| crystal | system | method | remark | log10 of the rate constant from the adsorbed state in s⁻¹ at 250 °C |
|---|---|---|---|---|
| clean Ru(0001) surface | reaction [C2H3N3]* + Ru(tmm)(CO)3 → [C2H3N3]Ru(tmm)(CO)2* + CO (Ru(tmm)(CO)3 = tricarbonyl(trimethylenemethane)ruthenium) at a full inhibitor layer of 1,2,4-triazole (bound by triazole → C2H3N3*; 3.8 per nm²), cell footprint 1.57 nm², gas pressure set to 10 Pa | transition-state theory on optB88-vdW//r2SCAN+rVV10 | not checked against measurements; from a constrained structure, not a true saddle; with estimated vibrations | -3.1 |
| amorphous Al2O3 surface with an OH density of 7.2 nm⁻² | reaction SiMe2(nBu)(NMe2) → SiMe2(nBu)* + NMe2* (SiMe2(nBu)(NMe2) = butyl(dimethylamino)dimethylsilane), cell footprint 2.22 nm², gas pressure set to 10 Pa | transition-state theory on HSE06-D3(BJ)//r2SCAN+rVV10 | r2SCAN+rVV10 missed its lab check on sticking probabilities; one patch of a glass that a learned potential made; the slab has a lower form; with estimated vibrations | -3.6 |
| bare W(110) | reaction HfI4 → HfI3* + I* at a full inhibitor layer of bis(dimethylamino)dimethylsilane (bound by SiMe2(NMe2)2 → SiC4H12N* + C2H6N*; 1.3 per nm²), 1.48 nm² cell, gas at 10 Pa | transition-state theory on optB88-vdW//r2SCAN+rVV10 | not checked against measurements; from a constrained structure, not a true saddle; the inhibitors move aside, over an unknown barrier; the rate leaves out the wait in a deeper state, so may be far too fast; the top may be a constrained point on the way into the layer; with estimated vibrations | -1.4 |
| amorphous SiO2 with 4.1 OH per nm² | reaction O-[C3H9Si]* + Ir(acac)3 → O-Ir(acac)2* + [C3H9Si]acac (Ir(acac)3 = tris(acetylacetonato)iridium) at a full inhibitor layer of (dimethylamino)trimethylsilane (bound by SiMe3(NMe2) + H* → SiC3H9* + C2H7N; 2.8 per nm²), less one molecule per cell,, 1.45 nm² cell, gas at 10 Pa | transition-state theory on ωB97M-V//r2SCAN+rVV10 | not checked against measurements; a higher saddle may lie on the way; one patch of a glass that a learned potential made; the slab has a lower form; with estimated vibrations | -16.4 |